Calculated properties

HSE06 run on tetragonal CsClF in I4/mmm finished: net moment = 0.00 μB per atom
r2SCAN+rVV10 run on tetragonal Ac4SbTe7 in P-4m2 finished: lowest plasma frequency of any direction = 0.14 eV, highest plasma frequency of any direction = 5.67 eV, root-mean-square Fermi velocity = 13.77 10⁵ m/s, resistivity times mean free path = 31.6 10⁻¹⁶ Ω m², resistivity times mean free path, along the best axis = 21.1 10⁻¹⁶ Ω m², spin polarisation of the current, negative for the minority spin = 0.0 %
r2SCAN, of the electrons alone, at long wavelengths run on Ba2PtTiO6 in Fm-3m finished: refractive index = 2.644, birefringence = 0.000
r2SCAN, of the electrons alone run on orthorhombic TlCa2SbTe4 in Cmmm finished: birefringence = 0.291, refractive index = 4.134
r2SCAN+rVV10 run on monoclinic TlPbTe2F2 in P21/m finished: density = 7.19 g/cm³, energy above competing phases = 87 meV/atom, cohesive energy = 3.34 eV/atom, states at Fermi level = 0.13 per eV per atom
r²SCAN run on Zr3Ga in Pm-3m finished: density = 6.96 g/cm³, energy above competing phases = 47 meV/atom, cohesive energy = 5.33 eV/atom, states at Fermi level = 0.64 per eV per atom
r2SCAN+D4 run on monoclinic Hg2SCN in C2/m finished: energy of formation = 0.22 eV per atom
PBEsol run on rhombohedral LuAgMgS3 (lutetium silver magnesium sulfide) in R3m, gap: HSE06, wavelength: 589, thickness: 500 finished: calculated Kane energy of the transition across the least direct gap = 0.00 eV